Formula; Space group; Functional; Average distance d_avg from Ca to the 16 nearest atoms [Å]
ordered Sr0.5Ca0.5Rh2Sn2; Cmmm, no. 65; r2SCAN meta-GGA; 3.526
SrCaAg3In; Cm, no. 8; r2SCAN meta-GGA; 3.552
ordered Sr0.5Ca0.5Ir2Ge2; Cmmm, no. 65; r2SCAN meta-GGA; 3.305